AlSc (Pm-3m, no. 221), Cr-for-Al substitution by r²SCAN => Bader charge of Cr -0.89 e, magnetic moment of Cr 3.41 μB, relaxation volume 0.9 Å³, shortest Cr-Sc distance 2.93 Å, shortest Cr-Al distance 3.32 Å
clean (010) face of orthorhombic NiSi (Pnma, shortest axis b), Cr atom (bonded to 6 C) of intact adsorbed Cr(CO)6, coverage 0.89 per nm² by r²SCAN on r²SCAN+rVV10 geometries (remark: the thin slab distorts; the surface is metastable, as it has a lower form; at best metastable, as a reacted form is lower) => Bader charge of Cr (ground state) 1.21 e, Bader charge of Cr (with the core hole, counting its charge) 0.98 e, adsorbate's gain of Bader electrons with the core hole (which overstates the charge transfer) 0.72
Nb (Im-3m), Cr on Nb's site at the coherent twin boundary on (112), after sliding sideways from the ideal structure by r²SCAN => Bader charge of Cr (on the site nearest the fault plane) -0.17 e, distance from Cr to its nearest atom (on the site nearest the fault plane) 2.793 Å, Bader charge of Cr (far from the fault) -0.20 e, distance from Cr to its nearest atom (far from the fault) 2.839 Å, relaxation volume (far from the fault) -4.0 Å³
hydroxylated monoclinic HfO2(-111), with 2.3 terminal OH and 2.3 bridging OH per nm², Cr atom (bonded to 6 C) of intact adsorbed Cr(CO)6, coverage 0.76 per nm² by r²SCAN on r²SCAN+rVV10 geometries (remark: a bond of the surface opens) => Bader charge of Cr (ground state) 1.22 e, Bader charge of Cr (with the core hole, counting its charge) 0.98 e, adsorbate's gain of Bader electrons with the core hole (which overstates the charge transfer) 0.18
NiSi2 (Fm-3m, no. 225), interstitial Cr diffusion by r²SCAN => Bader charge of Cr (at the transition state) 0.63 e, magnetic moment of Cr (at the transition state) 3.01 μB, relaxation volume (at the transition state) 17.8 Å³, shortest Cr-Si distance (at the transition state) 2.33 Å, shortest Cr-Ni distance (at the transition state) 2.37 Å